Calculated properties

Crystal; Case; Method; Remark; Core-level Zn 2p binding-energy shift (relative to its element's mean in the defect-free film) [eV]
amorphous form of InGaZnO4; "Zn atom (neighbours O at 1.95, 1.96 and 2.00 Å; H at 1.63 Å; nearest metal Ga at 2.95 Å; 1.63 Å from the defect) at an O vacancy holding two H (charge 0; as two H on metals; the missing O was bonded to 2 Ga and 1 Zn; nearest metals Ga at 1.9 Å, Zn at 2.1 Å, Ga at 2.5 Å, Ga at 3.1 Å and Zn at 3.4 Å)"; r2SCAN ΔSCF; "not checked against measurements; a learned potential made the glass"; 0.04